Sr3SnGe2F18 (Immm) / SevenNet-0 (machine-learned potential) / ΔEf: -3.03 eV per atom
monoclinic Y3RhNi(110) surface (#11), thickness t = 13.7 Å / PET-OMat-S (machine-learned potential) / E_surf: 1.15 J m-2
orthorhombic PdNi3B2(110) surface (#42), thickness t = 3.7 Å / PET-OMat-S (machine-learned potential) (remark: doubtful: the cells may differ in a second way, such as a distortion that only some of them made, so their differences needn't come from the stated change) / E_surf: 1.62 J m-2
orthorhombic Rb4Al3InGa2 (#44) / PET-OMat-S (machine-learned potential) / ΔEf: -0.04 eV per atom
rhombohedral HfSeH2 (#166), nanosheet, 1L / LDA / computed minimum direct band gap: 0.811 eV
tetragonal Mn2NiAl3(101) surface (#123), thickness t = 8.0 Å / optB86b-vdW / N(E) within ~0.2 eV of EF: 0.601 states/eV per atom / degree of spin polarisation around EF: -7.90 % / maximum site-projected spin moment: 3.467 μ_B
Co4Pt5Zn (P4/mmm) / GGA-PBEsol / N(E) within ~0.4 eV of EF: 1.032 states/eV per atom / degree of spin polarisation around EF: -55.88 % / modulus of rigidity (Hill average): 109.3 GPa / VRH-averaged elastic modulus E: 284.6 GPa / elastic stiffness constant C11: 441.8 GPa / elastic stiffness constant C12: 108.5 GPa
Cd2ZnTe3 (Cc), As substituting for Te (site 2 of 3), 1 in 18 / PET-MAD-S 1.6 (machine-learned potential) / substitution energy: 1.06 eV
Ti2VO6 (Pnnm), (100) surface, 9.3 Å film / HSE12s (remark: doubtful: the run may have ended in a false, metastable or unconverged electronic or spin state) / maximum site-projected spin moment: 1.582 μ_B
Au4Ag3Sn2 (C2/m), (100) surface, 13.1 Å film / HSE06 (remark: doubtful: it includes the strain energy of another functional's geometry) / E_surf: 0.68 J m-2
cubic Pt7Ni (#225), Ni-site Fe (Fe_Ni), 1 out of 4 / HSE06 (remark: doubtful: the cells may be in different spin or electronic states, so their differences needn't come from the stated change) / N(E) within ~0.4 eV of EF: 0.613 states/eV per atom / degree of spin polarisation around EF: -32.55 % / total spin moment ms of the cell: 19.42 μ_B / maximum site-projected spin moment: 3.811 μ_B
monoclinic Zn2SSe (#6), neutral Se-on-S antisite (Se_S) (site 3 of 4), calculated in a cell of 32 atoms / HSE06 / computed largest spacing between adjacent energy levels near the Fermi level: 2.608 eV / computed energy gap between occupied and unoccupied states: 2.608 eV